Compound  Symmetry  Functional  Plasma frequency [eV]  rms electron group velocity at E<sub>F</sub> [×10⁵ m/s]  λ × ρ<sub>0</sub> [×10⁻¹⁶ Ω m²]  Lowest plasma frequency ω<sub>p</sub> [eV]  Maximum plasma energy ħω_p [eV]  ρλ product along the best axis [×10⁻¹⁶ Ω m²]
Sn<sub>3</sub>Ni<sub>4</sub>Ca<sub>2</sub>Ge  P-4m2, no. 115  r2SCAN  4.71  5.62  12.8  3.38  5.25  9.96
IrSrSb<sub>2</sub>  Immm, no. 71  r2SCAN+rVV10  3.25  5.39  26.7  2.36  4.26  16.2
Hf2MnIr  P4/mmm  r2SCAN  2.66  4.38  33.8  2.09  2.91  27.9
La2CoSi2  C2/m  r2SCAN  1.60  2.09  43.8  1.54  1.64  42.0
Nb<sub>2</sub>BaF<sub>11</sub>  Ibam, no. 72  r2SCAN  0.38  1.18  423  0.05  0.59  181
Zn<sub>2</sub>Au<sub>5</sub>Ca<sub>4</sub>  P2/m, no. 10  r2SCAN  4.46  6.57  17.7  3.91  4.86  15.8
Zn<sub>2</sub>CuSc<sub>3</sub>  P4/mmm, no. 123  r2SCAN  4.51  4.55  11.4  4.15  4.67  10.7
ordered Hf<sub>0.5</sub>Zr<sub>0.5</sub>Co  P4/mmm, no. 123  r2SCAN  4.77  5.62  12.6  4.70  4.89  11.9
Rh<sub>6</sub>CaSbAs<sub>3</sub>  P-6m2, no. 187  r2SCAN  2.80  3.24  21.6  2.74  2.90  19.2
Pt<sub>2</sub>Pd<sub>5</sub>Fe<sub>5</sub>  C2/m, no. 12  r2SCAN  4.68  4.50  14.0  4.46  4.94  13.1
MnVS4  C2/m  r2SCAN+rVV10  1.96  3.34  44.9  1.03  2.43  28.1
PrRu4B4  I41/acd  r2SCAN  2.34  1.74  16.9  1.58  2.64  13.4
Al<sub>5</sub>Zn<sub>2</sub>Sr  Immm, no. 71  r2SCAN  4.35  7.92  22.2  3.05  5.76  13.2
Ta<sub>5</sub>Ti<sub>5</sub>P<sub>6</sub>  Amm2, no. 38  r2SCAN  1.90  1.85  28.1  1.74  2.13  22.6
MgYLa<sub>4</sub>  P4/mmm, no. 123  r2SCAN  3.19  4.01  20.2  2.46  3.50  16.9
TiTaRhAu  P4mm  r2SCAN  3.49  3.96  16.8  2.21  3.98  12.9